Computed values

MnGe2F6(011) surface (space group No. 14) (top layer a half layer of F, then Ge, a half layer of F and GeF, from the bulk band edges) was studied in HSE06, where its VBM depth below vacuum equals 7.27 eV.

The (010) surface of LiLa2SbO6 (space group P21/c) (ending in O over O and La, from the bulk band edges) was studied in r2SCAN, where its VBM depth below vacuum equals 6.54 eV.

Within HSE06, Ga2S3(110) surface (space group No. 44) (top layer S, then Ga, from the bulk band edges) is found to have a VBM depth below vacuum of 6.76 eV.

InCuGeSe4(001) surface (space group No. 82) (top layer a half layer of Ge, then 2 Se, from the bulk band edges) was studied in HSE06, where its VBM depth below vacuum equals 5.80 eV.